First-principles data

Within hybrid DFT (HSE06), rhombohedral LaAlS3 [R-3c] is found to have an a of 6.745 Å, a cell parameter along the c axis of 15.45 Å, a D_calc of 4.290 g/cc and a mean nearest-neighbor separation of 2.483 Å. orthorhombic Co3Ni5 [Pmm2] was studied in DFT (r2SCAN), where its a equals 2.459 Å, its unit cell dimension b equals 3.995 Å, its cell parameter along the c axis equals 8.605 Å, its D_calc equals 9.235 g/cc and its mean nearest-neighbor separation equals 2.448 Å. Within DFT (PBEsol), Ba2NbMoO6 [Fm-3m] (at 10 GPa) (remark: not the ground state) is found to have an a of 7.961 Å, a D_calc of 7.366 g/cc, a mean nearest-neighbor separation of 2.151 Å, a shortest bond length from Ba to its first coordination sphere of 2.815 Å, a maximum distance from Ba to its first-shell neighbors of 2.815 Å and a ΔV/V of -4.614 %. cubic NaAc2FeSe6 [Fm-3m] was studied in DFT (r2SCAN), where its a equals 10.01 Å, its D_calc equals 6.661 g/cc and its mean nearest-neighbor separation equals 2.643 Å. Within DFT (r2SCAN), orthorhombic BaCa2Sn [Cmcm] is found to have an a of 5.169 Å, a unit cell dimension b of 13.58 Å, a cell parameter along the c axis of 9.122 Å, a D_calc of 3.487 g/cc and a mean nearest-neighbor separation of 3.384 Å. Within DFT (PBEsol), monoclinic FeCoPtNi [P2/m] ((100) biaxial strain, ε = -1%) is found to have an a of 4.365 Å, a unit cell dimension b of 2.607 Å, a cell parameter along the c axis of 4.357 Å, a D_calc of 12.94 g/cc, a mean nearest-neighbor separation of 2.539 Å and a shortest bond length from Co to its first coordination sphere of 2.539 Å. Within DFT (PBEsol), rhombohedral Hf2Mn3Ir [R-3m] (120° spin structure) is found to have an a of 4.845 Å, a cell parameter along the c axis of 12.72 Å, a D_calc of 13.76 g/cc and a mean nearest-neighbor separation of 2.587 Å. Within hybrid DFT (HSE06), MgCd2Zn4Te7 [R3m] is found to have an a of 4.451 Å, a cell parameter along the c axis of 76.81 Å, a D_calc of 5.306 g/cc, a mean nearest-neighbor separation of 2.695 Å, a shortest bond length from Te to its first coordination sphere of 2.658 Å and a maximum distance from Te to its first-shell neighbors of 2.829 Å.